Calculated properties

* SnSiO4 (P2): PBEsol average electron effective mass 0.46 m_0
* anatase TiO2 (I4_1/amd): PBEsol average electron effective mass 0.56 m_0; vs expt.: electron mass = 1 m_e (anatase, smallest effective mass, slightly oxygen-deficient)
* Ge3Si3N8 (R3): r²SCAN average electron effective mass 0.37 m_0
* Mg3ZnO4 (P3m1): PBEsol average electron effective mass 0.30 m_0
* InGaO3 (Cm), -1.5% uniaxial strain along [010]: PBEsol average electron effective mass 0.18 m_0
* Na4HgAs2 (R-3m): mBJ average electron effective mass 0.28 m_0
* InAlP2 (R3m), +2% biaxial strain in the (0001) plane: PBE average electron effective mass 0.11 m_0
* Pb2BiNbO6 (Amm2), -1% biaxial strain in the (010) plane: RPBE (remark: doubtful: it relaxed to a cell whose proportions differ from the given one's by over 8%) average electron effective mass 0.51 m_0
* Pb5SSe4 (I4/mmm): PBE average electron effective mass 0.12 m_0
* Pb2ZrTiO6 (Imm2): LAK average electron effective mass 1.00 m_0
* MgCdGe2O4 (P4mm): LDA average electron effective mass 0.82 m_0
* Hf5SiN8 (I-4): PBE average electron effective mass 1.55 m_0
* W3MoSe8 (Pmm2), at 1.5 GPa: GFN1-xTB (tight binding) average electron effective mass 0.61 m_0
* ScAlP2 (P3m1), on the lattice of GaAlP2: PBEsol average electron effective mass 0.68 m_0
* SiP2O7 (P6_3/m), +1% biaxial strain in the (0001) plane: PBEsol average electron effective mass 0.54 m_0
* Cd2SeS (Pmn2_1), +0.5% biaxial strain in the (001) plane: r²SCAN average electron effective mass 0.12 m_0